Computed values

Hf_Ca (next to 3 Ca, 1 Mg and 12 Pd) in rhombohedral Ca3MgPd8 [R3m, rhombohedral] (1-in-12 replacement) was studied in DFT-PBEsol, where its density of states within about 0.4 eV of the Fermi level equals 0.614 states/eV per atom.
Neutral Mn_Mg in tetragonal MgMn2Te4 [I41/amd, tetragonal] (supercell size: 28 atoms) was studied in DFT-HSE06, where its density of states within about 0.4 eV of the Fermi level equals 0.328 states/eV per atom, its spin polarisation near the Fermi level equals 98.36 %, its net spin moment of the cell equals 37 μB and its largest spin moment on one atom equals 4.561 μB.
Within DFT (LDA), Si_P in trigonal BaNbP2O8 [P-3m1, trigonal] (16.7% Si substitution) is found to have a density of states within about 0.4 eV of the Fermi level of 0.333 states/eV per atom.
Within SCAN+rVV10, In_Sn in hexagonal PtSn (1-in-16 replacement) is found to have a density of states within about 0.4 eV of the Fermi level of 0.356 states/eV per atom.
orthorhombic Ir4Ni2Pd3 [Immm, orthorhombic] was studied in DFT-HSE06, where its density of states within about 0.4 eV of the Fermi level equals 0.929 states/eV per atom and its energy of mixing from Ir4Ni5 and Ir4Pd5 in the I4/mmm structure equals 29.18 meV/atom.
triclinic SrCaIrAuIn4 [P1, triclinic] was studied in HISS, where its density of states within about 0.4 eV of the Fermi level equals 0.359 states/eV per atom.
Within DFT-PBEsol, orthorhombic Sc5Co2Te [Fmmm, orthorhombic] is found to have a density of states within about 0.4 eV of the Fermi level of 0.978 states/eV per atom.
Al_Zn in cubic Sr4Zn [Pm-3m, cubic] (1-in-8 replacement) was studied in optB88-vdW, where its density of states within about 0.4 eV of the Fermi level equals 1.260 states/eV per atom.
Within DFT-r2SCAN, neutral O_i in hexagonal Mg3Pd [P63cm, hexagonal] (supercell size: 24 atoms) is found to have a density of states within about 0.4 eV of the Fermi level of 0.365 states/eV per atom.
Within mBEEF, Ga_Al in hexagonal ScZrNi4Al2 [P-6m2, hexagonal] (12.5% Ga substitution) is found to have a density of states within about 0.4 eV of the Fermi level of 0.612 states/eV per atom.
Within HSEsol, Ir substituting for Al in FeAl [Pm-3m] (1 in 16) is found to have a density of states within about 0.4 eV of the Fermi level of 0.367 states/eV per atom, a spin polarisation near the Fermi level of -33.76 %, a net spin moment of the cell of 38.01 μB and a largest spin moment on one atom of 2.635 μB.
hexagonal Ti3Se4 [P63/m, hexagonal] was studied in rev-vdW-DF2, where its density of states within about 0.4 eV of the Fermi level equals 0.622 states/eV per atom.
Within DFT-PBEsol, P_O in rhombohedral Sc3InO [R-3m, rhombohedral] (1-in-7 replacement) is found to have a density of states within about 0.4 eV of the Fermi level of 0.663 states/eV per atom.
Zn2Al2InMnS8 [C2/m] was studied in OFR2, where its density of states within about 0.4 eV of the Fermi level equals 0.113 states/eV per atom, its spin polarisation near the Fermi level equals 96.03 % and its largest spin moment on one atom equals 3.740 μB.
Within WC, tetragonal Ba2In5Al3 [P-4m2, tetragonal] is found to have a density of states within about 0.4 eV of the Fermi level of 0.313 states/eV per atom.
Within BEEF-vdW, neutral V_Ni (3-fold site) in monoclinic HfTi2Ni2Si3 [Pm, monoclinic] (supercell size: 32 atoms) is found to have a density of states within about 0.4 eV of the Fermi level of 0.817 states/eV per atom.
Within HSE12s, Ge_Si in tetragonal YRe4Si2 [P42/mnm, tetragonal] (1-in-8 replacement) is found to have a density of states within about 0.4 eV of the Fermi level of 0.364 states/eV per atom.
Within AM05, Si substituting for Sn in VPd9Sn2 [P4/mmm] (1 in 4) is found to have a density of states within about 0.4 eV of the Fermi level of 0.607 states/eV per atom, a spin polarisation near the Fermi level of 38.76 % and a largest spin moment on one atom of 1.083 μB.
Within DFT-PBEsol, a neutral Mn vacancy in GdV4Mn3O12 [Im-3] (40-atom cell) is found to have a density of states within about 0.4 eV of the Fermi level of 0.556 states/eV per atom, a spin polarisation near the Fermi level of 20.55 %, a net spin moment of the cell of 46.21 μB and a largest spin moment on one atom of 6.936 μB.
Li substituting for Mg in BaMg2Ge2 [I4/mmm] (1 in 10) was studied in DFT-HSE06, where its density of states within about 0.4 eV of the Fermi level equals 0.188 states/eV per atom.
tetragonal PoSe [P4/mmm, tetragonal] was studied in DFT-r2SCAN, where its density of states within about 0.4 eV of the Fermi level equals 0.609 states/eV per atom.
Within DFT-HSE06, RuCo2CuAl4 [R-3m] is found to have a density of states within about 0.4 eV of the Fermi level of 0.463 states/eV per atom.
Within DFT-HSE06, a 2D form of CuBi is found to have a density of states within about 0.4 eV of the Fermi level of 0.266 states/eV per atom.
Within DFT-HSE06, orthorhombic FePd6Au5 [Cmmm, orthorhombic] is found to have a density of states within about 0.4 eV of the Fermi level of 0.321 states/eV per atom, a spin polarisation near the Fermi level of -22.45 % and a largest spin moment on one atom of 3.870 μB.
Ni_Pt in trigonal Sc3Ru2Pt [P-3m1, trigonal] (1-in-6 replacement) was studied in HISS, where its density of states within about 0.4 eV of the Fermi level equals 0.337 states/eV per atom.
Within DFT-PBEsol, orthorhombic ScMo2Al2In2 [Imm2, orthorhombic] is found to have a density of states within about 0.4 eV of the Fermi level of 0.536 states/eV per atom, a shear modulus (Hill average) of 71.95 GPa, a Young's modulus (Hill average) of 182.9 GPa, a highest zone-centre vibration of the computed cell of 340.1 cm⁻¹, an energy of mixing from ScMo2Al4 and ScMo2In4 in the I4/mmm structure of 34.98 meV/atom and a Poisson's ratio (Hill average) of 0.271.
tetragonal Nb2Te [P4/nmm, tetragonal] was studied in r²SCAN+D3(BJ)-ATM, where its density of states within about 0.4 eV of the Fermi level equals 0.630 states/eV per atom.
orthorhombic LuPtAl [Pnma, orthorhombic] was studied in DFT-PBEsol, where its density of states within about 0.4 eV of the Fermi level equals 0.462 states/eV per atom.
Within SOGGA11, neutral Nb_W in trigonal Nb5WC3 [P3m1, trigonal] (supercell size: 36 atoms) is found to have a density of states within about 0.4 eV of the Fermi level of 0.457 states/eV per atom.
Al_Au in rhombohedral Nb3AuN [R-3m, rhombohedral] (1-in-7 replacement) was studied in r²SCAN+SOC, where its density of states within about 0.4 eV of the Fermi level equals 0.738 states/eV per atom.
cubic ZrPtNi4 [F-43m, cubic] was studied in TM, where its density of states within about 0.4 eV of the Fermi level equals 1.067 states/eV per atom.
Within DFT-PBEsol, monoclinic Pd5Al6 [C2/m, monoclinic] is found to have a density of states within about 0.4 eV of the Fermi level of 0.310 states/eV per atom.